DFT results

Within HSE06-D3(BJ)//r2SCAN+rVV10, the etch step SF6(g) → 2 F (each on 1 Si) + SF4 (near the surface, with no covalent bond to it), with the surface's Si-Si parted (SF6 breaking its S-F bond) on bare silicon (111) surface, 2×2 adatom–rest-atom reconstruction (1.54 nm² surface cell) (remark: not checked against measurements) is found to have an adsorption energy before reaction (negative if bound) of -0.27 eV and a reaction energy (from the separated reactants to the product) of -4.25 eV.
Within ωB97M-V//r2SCAN+rVV10, the reaction O-Ni(dmamp)* + H2O → O-Ni(OH)* + Hdmamp (co-reactant's ligand exchange; following O-H* + Ni(dmamp)2 → O-Ni(dmamp)* + Hdmamp; the grafted Ni is bonded to one O and one OH of the surface; dmamp = 1-dimethylamino-2-methyl-2-propoxo) on α-cristobalite SiO₂(101) with single silanols (one OH per surface Si) at 4.9 per nm² (1.63 nm² surface cell) (remark: not checked against measurements; its electronic state is in doubt; the reference surface isn't in its lowest form; the reference surface relaxed to a lower form) is found to have an adsorption energy before reaction (negative if bound) of -0.37 eV, a reaction energy (from the separated reactants to the separated products) of 1.30 eV, a reaction energy (from the separated reactants to the separated products, at the best site found) of 1.03 eV and a reaction energy (from the separated reactants to the adsorbed products, before desorption) of -0.16 eV.
The reaction MgCp2 → Mg(C5H5)* + C5H5* (dissociative adsorption) on bare Ge(100), with buckled dimers (p(2×2)) (1.28 nm² cell) was studied in r2SCAN+rVV10 (remark: not checked against measurements), where its adsorption energy before reaction (negative if bound) equals -0.96 eV, its reaction energy (from the separated reactants to the product) equals -0.91 eV and its reaction energy (from the separated reactants to the product, at the best site found) equals -1.39 eV.